compound  symmetry  case  method  remark  result
bare Ge(100), with buckled dimers (p(2×2))  -  surface Ge atom (bonded to 3 Ge, and to S of the adsorbate; 0.5 Å below the adsorbate-free surface's top heavy atom) beside the adsorbed product of the step H2S → SH* + H* (H2S dissociates at a bond to H), coverage 0.78 per nm²  PBEsol ΔSCF on r²SCAN+rVV10 geometries  its lab check passed, but had no case like this; a 3p hole stands in for the 3d one; the product may have lower forms  core-level Ge 3d5/2 binding energy (from the vacuum level of the adsorbate-free surface, calibrated to one measured line) 34.02 eV; core-level Ge 3d5/2 binding-energy shift (relative to the substrate's own line) 0.20 eV
reaction ZrCp2Cl2* + AlCl3* → ZrCp2Cl* + AlCl4* on Al-terminated D023-ZrAl3(110)  -  -  harmonic transition-state theory on rev-vdW-DF2  this method missed its lab check on barriers; a lower minimum lies just before the saddle; only an estimate, as no saddle converged; further bonds break past the saddle  log10 of the forward rate constant in s⁻¹ (200 °C, per site at unit coverages) 7.6; log10 of the forward rate constant in s⁻¹ (300 °C, per site at unit coverages) 8.4; log10 of the forward rate constant in s⁻¹ (400 °C, per site at unit coverages) 9.0
amorphous silicon nitride with excess silicon and 13 at.% incorporated H (SiN:H, simulated as Si<sub>52</sub>N<sub>56</sub>H<sub>16</sub>)  -  reaction Si-H + HBr → Si-Br + H2 of one molecule with one Si-H bond, at one 1.49 Å bond picked as typical, with the attacked Si bonded to 2 H and 2 N, and the leaving H to 1 Si, before the molecule comes  r²SCAN+rVV10  the glass is a bond-switching model  Bader charge of the attacked Si 2.90 e; Bader charge of the leaving H -0.68 e
NbC  Fm-3m  lanthanum-for-niobium substitution (La<sub>Nb</sub>)  r2SCAN  -  Bader charge of La 1.47 e; magnetic moment of La 0 μB; relaxation volume 13.8 Å³; shortest La-C distance 2.41 Å
As dangling bond (backed by two Ga and one In) with O in place of the As near the interface of Al2O3 on In0.5Ga0.5As(110)  -  1.0-Å depth in In<sub>0.5</sub>Ga<sub>0.5</sub>As relative to interface 2, where the lower (110) face of In<sub>0.5</sub>Ga<sub>0.5</sub>As meets Al<sub>2</sub>O<sub>3</sub>  HSE06  one site in one model; the defect moves or rebonds away from this site; a nearby site is lower; a lower state of another sort isn't counted; includes a wider rearrangement of the stack; this method missed its lab check  transition level above valence band of In0.5Ga0.5As (0/-2) 0.32 eV
transition state for the gas-phase abstraction reaction Ga(C<sub>2</sub>H<sub>5</sub>)<sub>3</sub> + CH<sub>3</sub> → Ga(C<sub>2</sub>H<sub>4</sub>)(C<sub>2</sub>H<sub>5</sub>)<sub>2</sub> + CH<sub>4</sub>  -  on the doublet potential energy surface  ωB97X-D3(BJ)  -  magnitude of the imaginary frequency 1747 cm-1; total Hirshfeld charge on the first reactant's atoms 0.00 e; net spin population on the first reactant's atoms 0.50
C  Fd-3m  Sb on C's site, charge 0, spin 1/2, about C3v symmetry, nucleus: C with 4 C at 1.53 to 1.55 Å, 4.39 Å from the atom with the most spin, mean of 3 alike  r²SCAN on HSE06 geometries  the cell is far too small for this state; in a test radical the isotropic part was over 25% off the all-electron value  isotropic ¹³C hyperfine coupling a 39.7 MHz; axial ¹³C hyperfine coupling b (A∥ = a + 2b) 0.54 MHz
dimerized Si(100) (2×1) with a monolayer of F, one on each dimer atom  -  surface Si atom (bonded to F and 3 Si, and to N of the adsorbate; 1.2 Å below the adsorbate-free surface's top heavy atom) beside intact adsorbed Ti(NMe2)4, adsorbed at an areal density of 0.85/nm²  r²SCAN ΔSCF on r²SCAN+rVV10 geometries  its lab check passed, but had no case like this; partly dissociated, with a bond stretched by over 18%; at best metastable, as a reacted form is lower  core-level Si 2p3/2 binding energy (from the vacuum level of the adsorbate-free surface, calibrated to one measured line) 106.73 eV; core-level Si 2p3/2 binding-energy shift (relative to the substrate's own line) 1.18 eV; initial-state part of the Si 2p3/2 shift (relative to the substrate's own line) 0.93 eV; final-state (screening) part of the Si 2p3/2 shift (relative to the substrate's own line) 0.25 eV
amorphous InGaZnO_x (In/Ga/Zn molar ratio 1/3/6)  -  H atom (neighbours Ga at 1.58 Å (which has 3 O), Ga at 1.96 Å (4 O); nearest O at 2.42 and 2.56 Å) at interstitial H (charge -1; as H on metal; nearest metals Ga at 1.6 Å, Ga at 2.0 Å, Ga at 2.9 Å, In at 3.0 Å and Zn at 3.3 Å)  LAK on r²SCAN geometries  such values missed their lab check, which had only other elements; a learned potential made the glass; usually not the lowest form at this charge  quadrupole coupling C_Q of ²H 0.072 MHz; field-gradient asymmetry η 0.34
monoclinic ZrO<sub>2</sub>  -  niobium–silicon defect pair (Nb<sub>Zr</sub>–Si<sub>Zr</sub>), charge -1, spin 1, about C1 symmetry, nucleus: Nb with 7 O at 2.15 to 2.30 Å, part of the defect and with the most spin  DD-PBE0 on HSE06 geometries  transition-metal guests' couplings missed their lab check; much of the isotropic part may be the PAW potential's error; the PAW potential put a test molecule's isotropic part far off; the orbital term is left out, and may be large  isotropic ⁹³Nb hyperfine coupling a -253 MHz
substitutional F on the O site in amorphous In-Ga-O (In:Ga = 1:1)  -  -  r2SCAN  a learned potential made the glass; not checked against measurements; the sites that gave a value needn't be typical  standard deviation over sites of the Fermi level, counted upwards from the conduction band minimum, at which the ion takes two electrons and parts into a neutral O vacancy and a distant ion (charge +1) 0.21 eV
gallium zinc oxide (amorphous, 1 Ga per 2 Zn)  -  O atom (bonded to 1 Ga and 2 Zn; 2.62 Å from the defect) at an O vacancy holding two H (charge 0; as two H on metals; the missing O was bonded to 1 Ga and 3 Zn; nearest metals Ga at 1.7 Å, Zn at 2.2 Å, Zn at 2.4 Å, Zn at 2.5 Å and Zn at 3.3 Å)  r2SCAN  such values missed their lab check; a learned potential made the glass; includes a lasting rearrangement of the glass  quadrupole coupling C_Q of ¹⁷O 5.05 MHz; field-gradient asymmetry η 0.19